Relaxed structures from a DFT study of an O dangling bond (backed by one Si) near the interface of SiO2 on the polar faces of 4H-SiC

They can include metastable forms and reference structures, such as a clean host or a free molecule. Learned potentials proposed many of the starting structures, and made any amorphous part.

A reaction's end (C91H9O63Si120, charge +1), relaxed in r2SCAN:
283
Lattice="11.0972 0 0 -0.4268 11.089 0 -0.8096 0.6209 25.9901" pbc="T T T"
C 4.063 4.645 0.504
C 4.933 1.645 0.647
C 3.173 7.635 0.625
C 7.962 1.05 0.735
C 0.974 5.311 0.726
C 6.16 6.873 0.699
C 8.278 9.037 0.701
C 10.852 0.122 0.761
C 1.887 2.393 0.758
C 10.014 3.061 0.784
C 7.035 3.9 0.776
C 9.186 6.076 0.813
C 0.184 8.299 0.801
C 5.305 9.826 0.783
C 2.319 10.57 0.755
Si 3.627 2.909 1.229
Si 2.756 5.863 1.165
Si 6.597 2.185 1.343
Si 5.74 5.14 1.289
Si 7.856 7.33 1.348
Si 4.879 8.095 1.328
Si 1.898 8.828 1.336
Si 7.035 10.331 1.266
Si 1.46 0.671 1.373
Si 0.606 3.589 1.379
Si 8.739 4.327 1.387
Si -0.223 6.595 1.431
Si 9.984 9.509 1.372
Si 4.035 11.053 1.357
Si 9.635 1.375 1.491
C 2.752 5.853 3.127
C 6.597 2.162 3.235
C 3.621 2.909 3.163
C 5.731 5.122 3.195
C 7.878 7.328 3.235
C 4.881 8.082 3.217
C 1.907 8.815 3.229
C 7.037 10.322 3.193
C 4.037 11.046 3.239
C 1.47 0.679 3.258
C 9.604 1.399 3.33
C 0.62 3.619 3.263
C 8.738 4.366 3.265
C -0.22 6.581 3.289
C 10.002 9.532 3.258
Si 3.186 1.189 3.849
Si 5.312 3.397 3.837
Si 2.341 4.135 3.818
Si 4.451 6.35 3.819
Si 1.498 7.082 3.846
Si 6.595 8.581 3.832
Si 6.173 0.441 3.856
Si 0.212 1.907 3.917
Si 8.301 2.643 3.888
Si 10.447 4.854 3.89
Si 7.441 5.604 3.852
Si 9.584 7.814 3.883
Si 3.608 9.317 3.857
Si 0.621 10.037 3.872
Si 8.729 10.763 3.895
C 5.315 3.391 5.745
C 2.341 4.134 5.739
C 4.457 6.352 5.731
C 1.493 7.084 5.749
C 6.595 8.576 5.739
C 6.173 0.431 5.755
C 3.187 1.183 5.756
C 0.203 1.909 5.798
C 8.3 2.644 5.777
C 10.444 4.86 5.777
C 7.445 5.606 5.752
C 9.588 7.818 5.772
C 3.609 9.316 5.757
C 0.625 10.041 5.771
C 8.729 10.77 5.784
Si 1.486 0.679 6.396
Si 9.584 1.412 6.393
Si 6.588 2.152 6.378
Si 3.615 2.901 6.378
Si 0.637 3.638 6.388
Si 8.73 4.372 6.377
Si 5.733 5.119 6.359
Si 2.762 5.855 6.374
Si -0.217 6.589 6.373
Si 7.871 7.337 6.362
Si 4.886 8.079 6.36
Si 1.909 8.809 6.383
Si 10.016 9.544 6.391
Si 7.018 10.292 6.388
Si 4.04 11.039 6.383
C 1.485 0.681 8.29
C 9.584 1.415 8.28
C 6.587 2.147 8.274
C 3.616 2.894 8.283
C 0.637 3.638 8.282
C 8.732 4.373 8.266
C 5.732 5.119 8.257
C 2.757 5.855 8.277
C -0.216 6.592 8.261
C 7.871 7.343 8.251
C 4.886 8.08 8.26
C 1.908 8.809 8.28
C 10.019 9.549 8.282
C 7.017 10.297 8.284
C 4.039 11.037 8.287
Si 9.165 6.115 8.849
Si 7.878 0.933 8.916
Si 4.889 1.667 8.94
Si 1.915 2.408 8.92
Si 10.027 3.135 8.887
Si 7.009 3.873 8.859
Si 4.026 4.618 8.899
Si 1.054 5.36 8.913
Si 6.162 6.851 8.869
Si 3.189 7.579 8.908
Si 0.201 8.311 8.903
Si 8.303 9.07 8.886
Si 5.312 9.8 8.913
Si 2.337 10.534 8.911
Si -0.654 11.279 8.904
C 7 3.871 10.737
C 9.158 6.121 10.726
C 7.885 0.939 10.83
C 1.918 2.412 10.826
C 10.027 3.134 10.79
C 4.015 4.617 10.81
C 1.051 5.354 10.827
C 6.16 6.854 10.77
C 3.193 7.58 10.819
C 0.196 8.299 10.804
C 8.305 9.084 10.785
C 5.314 9.801 10.822
C 2.337 10.532 10.803
C -0.653 11.284 10.797
C 4.894 1.667 10.884
Si 8.718 4.383 11.247
Si 5.729 5.112 11.322
Si 7.879 7.356 11.323
Si 1.487 0.68 11.409
Si -0.247 6.566 11.426
Si 1.902 8.811 11.422
Si 10.027 9.556 11.399
Si 7.019 10.304 11.438
Si 9.599 1.418 11.455
Si 6.622 2.171 11.477
Si 3.607 2.908 11.505
Si 0.629 3.626 11.457
Si 2.756 5.862 11.453
Si 4.893 8.085 11.455
Si 4.028 11.011 11.483
C 8.683 4.412 13.077
C 5.735 5.117 13.22
C 7.878 7.362 13.247
C 1.503 0.672 13.265
C -0.278 6.517 13.348
C 1.884 8.804 13.297
C 10.027 9.55 13.273
C 7.023 10.309 13.328
C 9.623 1.423 13.398
C 6.663 2.187 13.429
C 0.611 3.604 13.374
C 2.769 5.875 13.363
C 4.908 8.082 13.399
C 4.031 10.994 13.406
C 3.612 2.934 13.482
Si 7.444 5.631 13.453
Si 10.308 4.739 13.939
Si 4.506 6.345 13.923
Si 1.426 7.092 13.921
Si 9.607 7.816 13.861
Si 0.632 10.047 13.895
Si 8.743 10.768 13.93
Si 6.172 0.441 13.985
Si 3.18 1.153 13.975
Si 0.259 1.856 13.987
Si 8.446 2.787 13.982
Si 5.38 3.423 13.973
Si 2.264 4.201 14.046
Si 6.627 8.59 13.964
Si 3.552 9.238 14.046
C 9.383 3.826 15.393
H 1.276 7.178 15.368
O 4.797 6.188 15.537
O 9.49 7.925 15.484
O 0.688 10.204 15.54
O 6.059 0.425 15.597
O 2.974 1.027 15.603
O 0.444 1.637 15.647
O 5.63 3.703 15.58
O 6.969 8.583 15.587
O 8.741 10.519 15.564
O 1.959 4.498 15.652
O 3.336 8.947 15.659
H 8.648 4.507 15.844
Si 8.466 9.015 16.145
Si 1.551 0.537 16.234
H 9.949 3.375 16.201
Si 5.198 4.954 16.525
H 10.358 1.599 17.125
Si 2.397 5.131 17.096
O 2.463 6.747 17.095
Si 3.089 8.25 17.127
Si 6.226 0.74 17.163
O 7.456 1.775 17.313
O 3.88 4.542 17.353
O 4.887 1.452 17.747
O 6.267 5.338 17.662
O 8.74 8.957 17.705
O 4.553 8.179 17.791
O 1.232 11.504 17.831
O 6.092 10.397 17.874
O 10 1.483 18.013
O 2.096 9.108 18.073
O 1.51 4.582 18.327
Si 8.592 2.145 18.409
O 8.72 3.768 18.518
O 8.95 6.478 18.69
Si 5.583 9.065 18.656
Si 8.393 7.982 18.951
Si 1.483 10.328 18.954
Si 4.562 2.221 19.145
O 6.78 8.061 19.064
O 3.002 2.613 19.276
Si 5.888 5.054 19.263
O 5.501 3.493 19.376
Si 8.709 5.074 19.483
O 0.065 10.02 19.648
Si 1.888 3.709 19.661
H 4.823 5.931 19.739
O 8.118 1.468 19.798
O 4.848 9.561 19.988
O 7.234 5.237 20.137
O 0.533 3 20.195
O 2.509 10.68 20.175
O 4.976 1.173 20.294
O 9.059 8.584 20.275
O 9.81 4.871 20.638
Si 4.061 10.777 20.683
Si 10.092 9.7 20.82
O 2.438 4.665 20.877
Si 8.66 1.173 21.29
Si -0.51 3.606 21.297
O 9.243 10.991 21.297
O 9.527 2.479 21.725
O 1.053 6.712 21.751
O -0.227 9.042 22.078
O 7.352 0.94 22.232
Si 1.654 5.263 22.176
O 4.522 10.679 22.231
O 0.416 4.228 22.495
Si 0.198 7.651 22.759
Si 5.622 11.532 23.083
O 9.969 6.809 23.202
O 2.535 5.528 23.507
O 5.22 1.58 23.841
O 1.146 7.928 24.048
O 8.835 4.473 24.099
O 4.108 3.712 24.223
O 9.769 2.045 24.316
O 5.085 6 24.313
O 3.941 8.193 24.268
O 6.684 8.254 24.279
O 2.392 10.128 24.333
O 8.708 10.388 24.331
O 6.156 10.658 24.32
O 0 11.246 24.332
O 2.619 1.597 24.368
Si 9.593 5.89 24.471
Si 3.682 5.189 24.605
Si 4.072 2.218 24.752
Si 5.326 7.523 24.818
Si 2.446 8.572 24.763
Si 7.319 9.679 24.837
Si 1.5 11.33 24.901
Si 9.633 11.638 24.884
Si 8.8 3.134 25.044
O 7.449 2.15 25.327
O -0.09 5.675 25.286
O 8.553 6.777 25.356
H 0.996 3.026 25.652
H 6.258 4.509 25.672
H -0.646 8.872 25.696
H 4.464 10.457 25.68

A reaction's end (C91H9O63Si120, charge +1), relaxed in r2SCAN under constraints:
283
Lattice="11.0972 0 0 -0.4268 11.089 0 -0.8096 0.6209 25.9901" pbc="T T T"
C 4.059 4.63 0.511
C 4.932 1.629 0.647
C 3.167 7.62 0.627
C 7.958 1.037 0.739
C 0.967 5.297 0.728
C 6.154 6.859 0.702
C 8.272 9.024 0.702
C 10.847 0.109 0.761
C 1.883 2.379 0.76
C 10.009 3.047 0.787
C 7.03 3.886 0.782
C 9.181 6.064 0.814
C 0.179 8.286 0.805
C 5.301 9.811 0.783
C 2.315 10.557 0.757
Si 3.625 2.894 1.227
Si 2.751 5.849 1.164
Si 6.592 2.171 1.345
Si 5.735 5.127 1.29
Si 7.85 7.318 1.345
Si 4.873 8.08 1.326
Si 1.893 8.814 1.335
Si 7.031 10.317 1.264
Si 1.455 0.657 1.37
Si 0.601 3.575 1.378
Si 8.736 4.313 1.386
Si -0.229 6.582 1.431
Si 9.978 9.497 1.369
Si 4.031 11.039 1.354
Si 9.631 1.361 1.49
C 2.746 5.839 3.132
C 6.591 2.149 3.241
C 3.616 2.895 3.166
C 5.726 5.108 3.201
C 7.872 7.314 3.238
C 4.875 8.067 3.22
C 1.901 8.801 3.232
C 7.03 10.308 3.197
C 4.032 11.032 3.242
C 1.464 0.666 3.26
C 9.598 1.386 3.334
C 0.614 3.606 3.266
C 8.732 4.353 3.269
C -0.226 6.567 3.293
C 9.995 9.518 3.261
Si 3.181 1.175 3.847
Si 5.306 3.384 3.838
Si 2.335 4.121 3.817
Si 4.446 6.336 3.82
Si 1.491 7.068 3.847
Si 6.589 8.566 3.832
Si 6.168 0.427 3.856
Si 0.206 1.893 3.916
Si 8.295 2.63 3.889
Si 10.441 4.84 3.89
Si 7.435 5.591 3.853
Si 9.578 7.8 3.883
Si 3.603 9.303 3.857
Si 0.615 10.023 3.87
Si 8.723 10.749 3.894
C 2.334 4.121 5.743
C 4.452 6.337 5.738
C 6.589 8.56 5.745
C 6.167 0.419 5.761
C 3.18 1.169 5.758
C 0.196 1.895 5.801
C 8.293 2.631 5.783
C 5.309 3.378 5.75
C 10.436 4.846 5.782
C 7.439 5.592 5.76
C 1.484 7.069 5.755
C 9.58 7.804 5.776
C 3.603 9.301 5.76
C 0.618 10.027 5.773
C 8.722 10.757 5.787
Si 1.479 0.664 6.393
Si 9.577 1.399 6.392
Si 6.582 2.141 6.382
Si 3.607 2.888 6.376
Si 0.63 3.623 6.387
Si 8.723 4.359 6.379
Si 5.728 5.104 6.365
Si 2.756 5.841 6.375
Si -0.227 6.575 6.376
Si 7.865 7.322 6.366
Si 4.879 8.065 6.363
Si 1.902 8.796 6.381
Si 10.009 9.53 6.389
Si 7.011 10.277 6.388
Si 4.032 11.025 6.382
C 1.478 0.667 8.289
C 9.575 1.402 8.284
C 6.58 2.138 8.287
C 3.608 2.882 8.284
C 0.629 3.624 8.287
C 8.726 4.357 8.277
C 5.728 5.103 8.272
C 2.752 5.843 8.281
C -0.229 6.577 8.273
C 7.866 7.325 8.265
C 4.878 8.067 8.266
C 1.9 8.795 8.281
C 10.01 9.535 8.281
C 7.009 10.281 8.287
C 4.031 11.023 8.288
Si 7.869 0.916 8.914
Si 4.876 1.652 8.938
Si 1.909 2.393 8.915
Si 10.019 3.12 8.89
Si 7.009 3.861 8.875
Si 4.017 4.604 8.902
Si 1.049 5.348 8.91
Si 9.154 6.092 8.865
Si 6.152 6.838 8.876
Si 3.18 7.568 8.912
Si 0.194 8.301 8.9
Si 8.295 9.055 8.887
Si 5.301 9.787 8.916
Si 2.329 10.52 8.911
Si -0.662 11.264 8.899
C 7.873 0.922 10.828
C 1.914 2.398 10.822
C 10.025 3.114 10.805
C 7.011 3.859 10.776
C 4.006 4.603 10.817
C 1.046 5.346 10.824
C 9.147 6.087 10.765
C 6.149 6.842 10.778
C 3.181 7.572 10.828
C 0.187 8.293 10.8
C 8.295 9.067 10.789
C 5.3 9.79 10.827
C 2.325 10.521 10.803
C -0.661 11.267 10.79
C 4.875 1.653 10.88
Si 8.735 4.344 11.295
Si 5.717 5.102 11.328
Si 7.865 7.344 11.33
Si 1.477 0.667 11.409
Si 9.591 1.389 11.439
Si 0.637 3.615 11.437
Si -0.246 6.568 11.406
Si 1.889 8.807 11.434
Si 10.017 9.544 11.399
Si 7.003 10.286 11.441
Si 6.595 2.144 11.458
Si 3.595 2.894 11.513
Si 2.75 5.856 11.461
Si 4.879 8.077 11.466
Si 4.009 10.998 11.492
C 8.645 4.412 13.194
C 5.701 5.107 13.222
C 1.477 0.674 13.254
C 0.621 3.604 13.35
C -0.279 6.544 13.326
C 7.863 7.366 13.254
C 1.861 8.813 13.314
C 10.013 9.543 13.267
C 7.002 10.299 13.328
C 9.611 1.394 13.381
C 6.604 2.155 13.402
C 2.755 5.874 13.372
C 4.891 8.078 13.408
C 3.999 10.985 13.415
C 3.595 2.922 13.492
Si 7.378 5.666 13.466
Si 10.421 4.802 13.845
Si 8.343 2.626 13.895
Si 4.486 6.346 13.943
Si 1.428 7.105 13.938
Si 9.591 7.825 13.866
Si 0.605 10.067 13.925
Si 8.725 10.737 13.938
Si 6.133 0.405 14.002
Si 3.142 1.141 14.011
Si 0.247 1.865 13.991
Si 5.352 3.413 13.984
Si 6.606 8.589 13.984
Si 2.272 4.197 14.07
Si 3.531 9.236 14.064
C 9.045 4.066 14.852
H 1.244 7.163 15.382
O 4.816 6.176 15.539
O 9.481 7.906 15.481
O 6.042 0.408 15.6
O 2.912 1.021 15.622
O 0.453 1.737 15.604
O 5.658 3.699 15.57
H 8.46 4.626 15.59
O 6.964 8.559 15.595
O 0.603 10.265 15.556
O 8.72 10.49 15.555
O 1.964 4.499 15.661
O 3.314 8.931 15.663
Si 8.461 9.001 16.165
Si 1.447 0.607 16.291
Si 5.218 4.94 16.537
H -0.375 3.829 16.925
H -0.625 4.525 16.994
Si 2.415 5.117 17.123
O 2.485 6.732 17.078
Si 3.093 8.243 17.148
Si 6.316 0.737 17.171
O 7.575 1.715 17.229
O 3.896 4.507 17.33
O 6.282 5.335 17.661
O 8.758 8.924 17.711
O 4.982 1.461 17.759
O 4.567 8.177 17.782
O 6.135 10.365 17.849
O 1.278 11.503 17.857
O 10.181 1.526 17.951
O 2.093 9.086 18.085
Si 8.792 2.066 18.322
O 1.584 4.599 18.392
O 8.677 3.738 18.453
O 8.974 6.439 18.646
Si 5.614 9.052 18.648
Si 8.413 7.93 18.948
O 6.798 8.028 19.049
Si 1.489 10.322 18.965
Si 4.624 2.212 19.158
O 3.061 2.599 19.276
Si 5.935 5.052 19.279
O 5.528 3.502 19.406
Si 8.738 5.01 19.425
O 8.109 1.463 19.729
Si 1.944 3.675 19.697
H 4.868 5.937 19.741
O 0.081 9.984 19.656
O 4.88 9.553 19.978
O 7.287 5.246 20.133
O 0.61 2.947 20.232
O 2.53 10.655 20.182
O 5.003 1.156 20.309
O 9.084 8.525 20.272
O 9.857 4.815 20.57
Si 4.082 10.758 20.679
Si 10.086 9.677 20.806
O 2.476 4.632 20.926
Si 8.65 1.158 21.204
Si -0.49 3.556 21.267
O 9.213 10.951 21.27
O 9.541 2.436 21.698
O 1.059 6.691 21.761
O -0.236 9.029 22.081
O 7.357 0.928 22.197
Si 1.644 5.234 22.189
O 4.534 10.65 22.231
O 0.396 4.21 22.492
Si 0.193 7.637 22.75
Si 5.639 11.523 23.055
O 9.965 6.793 23.202
O 2.508 5.504 23.539
O 5.224 1.563 23.827
O 8.817 4.465 24.11
O 1.133 7.917 24.052
O 4.119 3.7 24.234
O 9.761 2.035 24.32
O 5.077 5.987 24.319
O 3.933 8.18 24.273
O 6.676 8.243 24.285
O 2.39 10.115 24.339
O 8.716 10.366 24.34
O 6.168 10.661 24.311
O -0.001 11.241 24.334
O 2.622 1.586 24.372
Si 9.588 5.877 24.468
Si 3.675 5.173 24.608
Si 4.082 2.199 24.742
Si 5.318 7.512 24.818
Si 2.435 8.557 24.759
Si 7.316 9.67 24.831
Si 1.499 11.32 24.898
Si 9.63 11.627 24.877
Si 8.791 3.122 25.042
O 7.439 2.14 25.334
O -0.099 5.654 25.292
O 8.556 6.772 25.36
H 0.992 3.013 25.654
H 6.251 4.495 25.677
H -0.65 8.857 25.699
H 4.463 10.443 25.68

A reaction's end (C91H9O63Si120, charge +1), relaxed in r2SCAN:
283
Lattice="11.0972 0 0 -0.4268 11.089 0 -0.8096 0.6209 25.9901" pbc="T T T"
C 4.049 4.635 0.504
C 4.918 1.635 0.645
C 3.158 7.624 0.623
C 7.947 1.041 0.734
C 0.96 5.301 0.725
C 6.146 6.862 0.698
C 8.263 9.027 0.7
C 10.837 0.111 0.762
C 1.873 2.383 0.757
C 9.999 3.052 0.783
C 7.02 3.89 0.776
C 9.171 6.066 0.812
C 0.169 8.288 0.8
C 5.29 9.815 0.781
C 2.304 10.56 0.754
Si 3.613 2.9 1.228
Si 2.742 5.853 1.165
Si 6.582 2.175 1.343
Si 5.726 5.13 1.289
Si 7.841 7.32 1.347
Si 4.865 8.084 1.327
Si 1.883 8.817 1.335
Si 7.02 10.321 1.265
Si 1.446 0.662 1.371
Si 0.592 3.579 1.378
Si 8.725 4.317 1.387
Si -0.238 6.585 1.431
Si 9.969 9.499 1.372
Si 4.02 11.043 1.355
Si 9.62 1.365 1.49
C 2.738 5.843 3.128
C 6.582 2.153 3.235
C 3.607 2.901 3.162
C 5.717 5.112 3.196
C 7.864 7.317 3.234
C 4.867 8.07 3.216
C 1.893 8.804 3.227
C 7.021 10.312 3.192
C 4.023 11.037 3.237
C 1.455 0.671 3.255
C 9.588 1.391 3.329
C 0.604 3.61 3.262
C 8.723 4.357 3.265
C -0.234 6.571 3.288
C 9.986 9.521 3.258
Si 3.172 1.18 3.846
Si 5.297 3.388 3.838
Si 2.325 4.126 3.818
Si 4.438 6.339 3.82
Si 1.483 7.071 3.847
Si 6.581 8.57 3.831
Si 6.159 0.433 3.855
Si 0.197 1.897 3.914
Si 8.285 2.635 3.888
Si 10.431 4.844 3.89
Si 7.426 5.594 3.853
Si 9.569 7.803 3.883
Si 3.595 9.307 3.854
Si 0.608 10.028 3.868
Si 8.714 10.755 3.892
C 5.3 3.383 5.747
C 2.324 4.125 5.739
C 4.445 6.34 5.734
C 6.583 8.563 5.739
C 6.159 0.425 5.755
C 3.173 1.176 5.752
C 0.187 1.9 5.795
C 8.284 2.637 5.778
C 10.427 4.85 5.778
C 7.431 5.595 5.755
C 1.477 7.072 5.751
C 9.573 7.808 5.771
C 3.598 9.304 5.751
C 0.612 10.032 5.765
C 8.713 10.764 5.78
Si 1.472 0.672 6.389
Si 9.568 1.406 6.391
Si 6.573 2.148 6.383
Si 3.597 2.895 6.378
Si 0.619 3.628 6.388
Si 8.714 4.363 6.381
Si 5.722 5.107 6.368
Si 2.75 5.844 6.376
Si -0.235 6.577 6.376
Si 7.859 7.324 6.367
Si 4.874 8.068 6.36
Si 1.898 8.8 6.374
Si 10.001 9.537 6.38
Si 7.003 10.282 6.382
Si 4.025 11.028 6.375
C 1.472 0.677 8.282
C 9.568 1.412 8.28
C 6.57 2.146 8.284
C 3.596 2.892 8.283
C 0.616 3.628 8.285
C 8.717 4.361 8.273
C 5.726 5.106 8.27
C 2.749 5.843 8.28
C -0.235 6.58 8.269
C 7.86 7.327 8.259
C 4.875 8.067 8.259
C 1.899 8.801 8.266
C 10.003 9.543 8.262
C 7.001 10.285 8.273
C 4.023 11.025 8.275
Si 7.86 0.919 8.905
Si 4.862 1.655 8.924
Si 1.895 2.405 8.919
Si 10.004 3.132 8.902
Si 7.007 3.87 8.889
Si 4.024 4.61 8.914
Si 1.046 5.348 8.907
Si 9.144 6.091 8.872
Si 6.149 6.838 8.882
Si 3.177 7.57 8.904
Si 0.189 8.312 8.876
Si 8.29 9.059 8.877
Si 5.296 9.789 8.905
Si 2.321 10.527 8.899
Si -0.668 11.271 8.885
C 7.863 0.92 10.809
C 4.851 1.651 10.847
C 1.894 2.416 10.836
C 10.004 3.13 10.82
C 7.011 3.863 10.79
C 4.03 4.612 10.83
C 1.048 5.346 10.819
C 9.142 6.089 10.767
C 6.149 6.841 10.78
C 3.179 7.572 10.816
C 0.189 8.312 10.759
C 8.292 9.069 10.764
C 5.293 9.789 10.815
C 2.315 10.529 10.791
C -0.664 11.275 10.768
Si 7.862 7.346 11.343
Si 1.464 0.676 11.398
Si 9.585 1.389 11.422
Si 6.568 2.137 11.426
Si 8.716 4.366 11.37
Si 5.75 5.112 11.39
Si -0.241 6.592 11.357
Si 1.888 8.808 11.404
Si 10.011 9.549 11.366
Si 7.003 10.283 11.418
Si 3.591 2.904 11.498
Si 0.604 3.63 11.463
Si 2.757 5.851 11.452
Si 4.882 8.07 11.455
Si 4.002 10.998 11.468
C -0.255 6.592 13.225
C 7.883 7.359 13.206
C 10.021 9.541 13.236
C 1.466 0.684 13.256
C 9.606 1.35 13.336
C 6.543 2.108 13.317
C 8.693 4.236 13.287
C 5.784 5.108 13.28
C 1.87 8.808 13.282
C 6.999 10.283 13.31
C 0.577 3.628 13.436
C 2.768 5.864 13.365
C 4.898 8.063 13.404
C 3.985 10.968 13.398
C 3.589 2.925 13.473
Si 10.387 4.925 13.836
Si 7.499 5.665 13.766
Si 9.594 7.828 13.824
Si 8.265 2.497 13.896
Si 4.515 6.321 13.939
Si 1.431 7.102 13.889
Si 6.63 8.563 13.947
Si 0.609 10.049 13.879
Si 8.73 10.721 13.898
Si 6.117 0.393 13.956
Si 3.147 1.147 13.968
Si 0.204 1.852 13.986
Si 5.358 3.405 13.963
Si 3.534 9.219 14.038
Si 2.268 4.195 14.065
C 8.842 5.018 14.854
H 1.222 7.144 15.333
H 8.291 2.472 15.364
O 9.53 7.949 15.449
O 0.653 10.21 15.524
O 8.726 10.505 15.534
O 6.049 0.445 15.571
O 2.923 1.037 15.595
O 0.385 1.643 15.643
O 5.588 3.645 15.582
H 8.631 4.309 15.648
O 4.776 6.162 15.558
O 6.981 8.55 15.571
O 1.968 4.479 15.668
O 3.306 8.927 15.65
Si 8.476 9 16.122
Si 1.502 0.541 16.229
Si 5.187 4.912 16.525
H 10.336 1.708 17.094
Si 2.39 5.119 17.113
O 2.427 6.734 17.087
Si 3.059 8.234 17.121
Si 6.175 0.722 17.152
O 7.372 1.771 17.38
O 3.872 4.532 17.377
O 6.269 5.294 17.65
O 4.819 1.411 17.729
O 8.742 8.943 17.684
O 4.52 8.151 17.789
O 6.045 10.369 17.838
O 1.197 11.5 17.824
O 9.951 1.471 17.948
O 2.067 9.102 18.057
O 1.5 4.566 18.339
Si 8.567 2.142 18.401
O 8.725 3.769 18.456
Si 5.56 9.04 18.638
O 8.946 6.472 18.679
Si 8.383 7.975 18.931
Si 1.463 10.323 18.944
O 6.77 8.045 19.03
Si 4.542 2.19 19.134
Si 5.886 5.014 19.249
O 2.987 2.591 19.29
O 5.493 3.455 19.357
Si 8.709 5.057 19.451
O 0.05 10.018 19.649
Si 1.877 3.689 19.672
H 4.829 5.897 19.732
O 8.136 1.482 19.809
O 4.843 9.534 19.982
O 7.237 5.196 20.117
O 0.526 2.974 20.205
O 2.503 10.665 20.157
O 4.98 1.144 20.275
O 9.037 8.586 20.259
O 9.805 4.842 20.608
Si 4.055 10.753 20.671
Si 10.074 9.692 20.816
O 2.426 4.65 20.884
Si 8.656 1.17 21.301
Si -0.52 3.591 21.297
O 9.231 10.982 21.305
O 9.522 2.47 21.749
O 1.042 6.704 21.749
O -0.248 9.027 22.071
O 7.339 0.933 22.231
Si 1.641 5.255 22.178
O 4.512 10.664 22.221
O 0.398 4.226 22.494
Si 0.183 7.64 22.756
Si 5.607 11.52 23.076
O 9.955 6.795 23.199
O 2.52 5.519 23.51
O 5.2 1.566 23.834
O 1.13 7.921 24.045
O 8.82 4.463 24.099
O 4.094 3.702 24.222
O 9.755 2.035 24.322
O 5.071 5.989 24.312
O 3.926 8.182 24.267
O 6.67 8.244 24.278
O 2.379 10.119 24.333
O 8.693 10.379 24.331
O 6.141 10.648 24.315
O -0.015 11.234 24.332
O 2.602 1.588 24.367
Si 9.58 5.879 24.47
Si 3.668 5.179 24.606
Si 4.057 2.207 24.749
Si 5.311 7.513 24.817
Si 2.431 8.563 24.761
Si 7.303 9.669 24.836
Si 1.485 11.32 24.9
Si 9.619 11.627 24.886
Si 8.784 3.125 25.044
O 7.431 2.142 25.326
O -0.103 5.665 25.285
O 8.541 6.767 25.355
H 0.981 3.017 25.651
H 6.243 4.5 25.671
H -0.661 8.861 25.695
H 4.449 10.446 25.679
